rhombohedral TiIn2CaO6 (space group R3, #146) | r2SCAN | ε(0): 16.9
tetragonal NbFr2OF5 (space group I4mm, #107), -4.5% uniaxial strain along [100], other dimensions held | r2SCAN | ε(0): 5.9
monoclinic ScLaRb2S4 (space group P2/m, #10) | PBEsol | ε(0): 16.3
trigonal K3HCl2 (space group P-3m1, #164), -1.5% uniaxial strain along [11-20] | PBEsol | ε(0): 6.2
Sr4SbCl5 (space group Immm) | r2SCAN+D3(BJ)-ATM | ε(0): 8.3
KNaBa2Br6 (space group R3), +1.5% biaxial strain in the (0001) plane, other dimensions held | PBEsol | ε(0): 6.5
tetragonal AlKTe2 (space group I-42d, #122) | PBEsol | ε(0): 11.0
orthorhombic Cu2SiS3 (space group Cmc21, #36) | PBEsol | ε(0): 10.8
ilmenite-type ZnTiO3 (space group R-3), +2.4% biaxial strain in the (0001) plane, other dimensions held | SG4 | ε(0): 32.7 [lab value: unstrained ZnTiO3 (R-3): static permittivity 21 (ceramic, microwave frequency)]
K6OTe2 (space group Fm-3m) | r2SCAN | ε(0): 8.8
orthorhombic Zn4SeTe3 (space group Pmm2, #25) | N12 (remark: doubtful) | ε(0): 11.2
hexagonal TiSiO4 (space group P63mc, #186) | PBEsol | ε(0): 4.9 [lab value: Ti0.5Si0.5O2 (alloy): static permittivity 23 (sol-gel film calcined at 600 C, 0.5 kHz to 13 MHz, approximate)]